NO adsorbed on Mo(110) precovered with 10.7 O per nm², 1.12 nm² cell by rev-vdW-DF2 (remark: the layer rearranges into a higher form than its reference, and a lower one may exist; the layer has a lower arrangement that the search missed) => shortest bond from adsorbate N to surface Mo 2.02 Å, shortest bond from adsorbate O to surface Mo 2.16 Å, N-O bond length within the adsorbate 1.40 Å